First-principles data

With GGA-PBE, we obtain for CuInSSe (space group R3m) (-0.5% axial strain in the [11-20] direction) a ΔE vs. the undeformed cell of 0.140 meV per atom and an axial stress under uniaxial loading (tensile positive) of -0.324 GPa.
Calculations on wurtzite ZnO (space group P63mc) (-1.5% uniaxial strain along [11-20]) with PET-OMat-S+D3(BJ) (machine-learned potential) yield a ΔE vs. the undeformed cell of 1.043 meV per atom and an axial stress under uniaxial loading (tensile positive) of -1.831 GPa.
Calculations on Ti4Co7Ge6 (space group Im-3m) (+2% axial strain in the [111] direction) with RPBE yield a ΔE vs. the undeformed cell of 3.837 meV per atom and an axial stress under uniaxial loading (tensile positive) of 4.819 GPa.
Calculations on MnFeCoNi5 (space group Pmm2) (under biaxial strain of +3.6% in the (001) plane, other dimensions fixed) with MEAM (force field) yield a ΔE vs. the undeformed cell of 33.49 meV per atom and a direction-averaged in-plane stress σ_ip (positive for tension) of 12.11 GPa.